DFT results

RbSc3In3(NO2)F20 (P-1) by DFT-r2SCAN -> formation energy from the elements -3.1 eV per atom
ordered LaSb₀.₈P₀.₂ (No. 160) by r2SCAN+rVV10 -> formation energy from the elements -1.6 eV per atom
AlSbSiO₆ (No. 149) by r2SCAN+rVV10 -> formation energy from the elements -2.4 eV per atom
ZnCrF₄ (No. 14) by r2SCAN+U -> formation energy from the elements -2.6 eV per atom
LuGaO (No. 166) by DFT-r2SCAN -> formation energy from the elements -2.2 eV per atom
Ga2SiN3 (P21/c) by DFT-r2SCAN -> formation energy from the elements -0.7 eV per atom
Mn2IrPd5 (P4/mmm) by DFT-r2SCAN -> formation energy from the elements -0.3 eV per atom
Bi₂SbO₂S₂F (No. 107) by r2SCAN+rVV10 -> formation energy from the elements -1.2 eV per atom
CuSnCl₃ (No. 167) by rev-vdW-DF2 -> formation energy from the elements -0.9 eV per atom
Mn₂Ti₃N₅ (No. 129) by DFT-r2SCAN -> formation energy from the elements -1.4 eV per atom
Mn4Be (Pm-3m) by DFT-r2SCAN -> formation energy from the elements 0.4 eV per atom
Cs₂SrSnI₆ (No. 14) by DFT-r2SCAN -> formation energy from the elements -1.5 eV per atom